C on Si's site with added H near the interface of SiO2 on 4H-SiC(11-20), 0.9 Å into the 4H-SiC from interface 1; HSE06 hybrid DFT (remark: one site in one model; shallow levels aren't counted); equilibrium charge state for EF = E_VBM of 4H-SiC: 1 e; stable charge state for EF at the 4H-SiC conduction band minimum: -1 e